Simulation summary

The reaction [CHO2]* + Mo(CO)6 → [CHO2]Mo(CO)5* + CO at a full inhibitor layer of HCOOH (bound by HCOOH + NH2* → CHO2* + NH3; 4.3 per nm²), less one molecule per cell, on NH<sub>2</sub>/NH-terminated amorphous Si<sub>3</sub>N<sub>4</sub> (4.3 NH<sub>2</sub>/nm², 4.3 NH/nm²) (1.16 nm² surface unit cell, gas-phase pressure of 10 Pa) was studied in transition-state theory on rev-vdW-DF2//r2SCAN+rVV10 (remark: not checked against measurements; its edge-sharing tetrahedra may be unusually reactive; one patch of a glass that a learned potential made; the slab has a lower form; with estimated vibrations), where its log10 of the net rate per site in s⁻¹ at 150 °C, for this reaction in the absence of competing ones equals -8.8, its log10 of the net rate per site in s⁻¹ at 250 °C, for this reaction in the absence of competing ones equals -7.0 and its log10 of the net rate per site in s⁻¹ at 350 °C, for this reaction in the absence of competing ones equals -5.7.

The reaction C6H9* + H2 → hexyne + H* at a full inhibitor layer of 3-hexyne (bound by hexyne → C6H9* + ½ H2; 3.4 per nm²) on clean W(110) surface (1.48 nm² surface unit cell, gas-phase pressure of 10 Pa) was studied in transition-state theory on rev-vdW-DF2//r2SCAN+rVV10 (remark: r2SCAN+rVV10 missed its lab check on layers' densities and losses; a barrierless path may exist; a higher saddle may lie on the way; the loss may only thin the layer; the saddle may be that of another motion), where its log10 of the net rate per site in s⁻¹ at 150 °C, for this reaction in the absence of competing ones equals -26.2, its log10 of the net rate per site in s⁻¹ at 250 °C, for this reaction in the absence of competing ones equals -17.4, its log10 of the net rate per site in s⁻¹ at 350 °C, for this reaction in the absence of competing ones equals -12.6 and its log10 of the net rate per site in s⁻¹ at 450 °C, for this reaction in the absence of competing ones equals -9.6.

The reaction O-H* + HfCp2Me2 → O-Hf(C5H5)2Me* + CH4 (HfCp2Me2 = bis(cyclopentadienyl)dimethylhafnium) at a full inhibitor layer of trimethoxy(propyl)silane (bound by Si(nPr)(OMe)3 + H* → SiC5H13O2* + CH4O; 2.8 per nm²) on a-SiO<sub>2</sub> (4.1 OH/nm²) (1.45 nm² surface unit cell, gas-phase pressure of 10 Pa) was studied in transition-state theory on HSE06-D3(BJ)//r2SCAN+rVV10 (remark: not checked against measurements; from a constrained structure, not a true saddle; one patch of a glass that a learned potential made; the final products' energy is unknown; the slab has a lower form; with estimated vibrations), where its log10 of the net rate per site in s⁻¹ at 150 °C, for this reaction in the absence of competing ones equals -53.8, its log10 of the net rate per site in s⁻¹ at 250 °C, for this reaction in the absence of competing ones equals -43.9 and its log10 of the net rate per site in s⁻¹ at 350 °C, for this reaction in the absence of competing ones equals -37.1.

The reaction MoO2Cl2 → MoO2Cl* + Cl* at a full inhibitor layer of acetic acid (bound by AcOH → C2H3O2* + ½ H2; 7.6 per nm²) on clean Ru(0001) surface (1.57 nm² surface unit cell, gas-phase pressure of 10 Pa) was studied in transition-state theory on optB88-vdW//r2SCAN+rVV10 (remark: not checked against measurements; the adsorbed precursor is ionized, so this holds only at about one per cell; the inhibitors move aside, over an unknown barrier; the product can fall back, so it assumes a further step that takes 1 s; with estimated vibrations), where its log10 of the net rate per site in s⁻¹ at 250 °C, for this reaction in the absence of competing ones equals -16.2, its log10 of the net rate per site in s⁻¹ at 400 °C, for this reaction in the absence of competing ones equals -15.6 and its log10 of the net rate per site in s⁻¹ at 550 °C, for this reaction in the absence of competing ones equals -15.2.

Within transition-state theory on r2SCAN+rVV10, the reaction MoCl5 → MoCl4* + Cl* at a full inhibitor layer of acetic acid (bound by AcOH → C2H3O* + O* + ½ H2; 3.9 per nm²) on clean Mo(110) surface (1.54 nm² surface unit cell, gas-phase pressure of 10 Pa) (remark: not checked against measurements; from a constrained structure, not a true saddle; with estimated vibrations) is found to have a log10 of the net rate per site in s⁻¹ at 250 °C, for this reaction in the absence of competing ones of 4.1, a log10 of the net rate per site in s⁻¹ at 400 °C, for this reaction in the absence of competing ones of 4.1 and a log10 of the net rate per site in s⁻¹ at 550 °C, for this reaction in the absence of competing ones of 4.0.

The reaction OH* + Hthd → thd* + H2O (Hthd = 2,2,6,6-tetramethyl-3,5-heptanedione (enol)) on a-Al<sub>2</sub>O<sub>3</sub> (7.2 OH/nm²) (2.22 nm² surface unit cell, gas-phase pressure of 10 Pa) was studied in transition-state theory on r2SCAN+rVV10 (remark: this method missed its lab check on sticking probabilities; one patch of a glass that a learned potential made; the slab has a lower form), where its log10 of the net rate per site in s⁻¹ at 150 °C, for this reaction in the absence of competing ones equals 4.3, its log10 of the net rate per site in s⁻¹ at 250 °C, for this reaction in the absence of competing ones equals 4.2, its log10 of the net rate per site in s⁻¹ at 350 °C, for this reaction in the absence of competing ones equals 3.8 and its log10 of the net rate per site in s⁻¹ at 450 °C, for this reaction in the absence of competing ones equals 3.1.

Within transition-state theory on ωB97M-V//r2SCAN+rVV10, the reaction O-[C3H9Si]* + Hf(NMe2)4 → O-Hf(NMe2)3* + [C3H9Si]NMe2 (Hf(NMe2)4 = tetrakis(dimethylamido)hafnium) at a full inhibitor layer of methoxytrimethylsilane (bound by SiMe3(OMe) + H* → SiC3H9* + CH4O; 2.5 per nm²), less one molecule per cell, on a-HfO<sub>2</sub> (6.7 OH/nm²) (1.19 nm² surface unit cell, gas-phase pressure of 10 Pa) (remark: not checked against measurements; one patch of a glass that a learned potential made; with estimated vibrations) is found to have a log10 of the net rate per site in s⁻¹ at 150 °C, for this reaction in the absence of competing ones of -11.8, a log10 of the net rate per site in s⁻¹ at 250 °C, for this reaction in the absence of competing ones of -11.0 and a log10 of the net rate per site in s⁻¹ at 350 °C, for this reaction in the absence of competing ones of -10.5.

The reaction [C2H5O]* + Hf(NMe2)4 → NMe2* + [C2H5O]Hf(NMe2)3 (Hf(NMe2)4 = tetrakis(dimethylamido)hafnium) at a full inhibitor layer of ethanol (bound by EtOH → C2H5O* + ½ H2; 6.7 per nm²) on bare TiN(100) (1.78 nm² cell, gas at 10 Pa) was studied in transition-state theory on rev-vdW-DF2//r2SCAN+rVV10 (remark: not checked against measurements; from a constrained structure, not a true saddle; the final products' energy is unknown; with estimated vibrations), where its log10 of the net rate per site in s⁻¹ at 150 °C, for this reaction in the absence of competing ones equals -54.6, its log10 of the net rate per site in s⁻¹ at 250 °C, for this reaction in the absence of competing ones equals -45.6 and its log10 of the net rate per site in s⁻¹ at 350 °C, for this reaction in the absence of competing ones equals -39.4.

The reaction CHO2* → H* + CO2 at a full inhibitor layer of HCOOH (bound by HCOOH → CHO2* + ½ H2; 6.7 per nm²) on clean Cu(111) surface (1.48 nm² supercell) was studied in transition-state theory on rev-vdW-DF2//r2SCAN+rVV10 (remark: r2SCAN+rVV10 missed its lab check on layers' densities and losses; a higher saddle may lie on the way; other bonds change too), where its log10 of the net rate per site in s⁻¹ at 150 °C, for this reaction in the absence of competing ones equals 5.1, its log10 of the net rate per site in s⁻¹ at 250 °C, for this reaction in the absence of competing ones equals 6.8, its log10 of the net rate per site in s⁻¹ at 350 °C, for this reaction in the absence of competing ones equals 7.9 and its log10 of the net rate per site in s⁻¹ at 450 °C, for this reaction in the absence of competing ones equals 8.8.